Calculated properties

GGA-PBEsol predicts that tetragonal Hf₃Rh₂Pt (P4/mmm) (remark: without LO-TO splitting) has an ω_max(Γ) of 146 cm^-1. PET-OMat-S (machine-learned potential) gives cubic PtCu₂Al (F4̄3m) a lowest zone-center optical phonon frequency (negative if imaginary) of 125.0 cm^-1. HSE12 predicts that monoclinic Cd₄SnGeO₈ (C2/m) (+1.5% equibiaxial strain in (010), other strain components zero) has a calculated lowest direct bandgap of 2.299 eV, a total energy per atom referenced to zero strain of 6.172 meV atom⁻¹ and an average of the two in-plane principal stresses (tension taken as positive) of 4.850 GPa. RS-DDH gives hexagonal KYO₂ (P6₃/mmc) a calculated E_gap of 6.68 eV. rSCAN predicts that TiRuNiZn (Pmmm) (on the lattice of ScRuNiZn) has a net magnetization of 0.00 μB per atom. DD-r2SCANH gives trigonal Cs₃ClBr₂ (P3̄m1) a calculated lowest direct bandgap of 7.584 eV. LDA predicts that HgCu2SiS2Se2 (Fmm2) has a me* of 0.10 m₀. HSE gives tetragonal Co₄Ga₃Ge (P4/mmm) (uniaxial [110] strain of -0.5%) (remark: doubtful) a mean atomic volume of 11.9 Å^3/atom.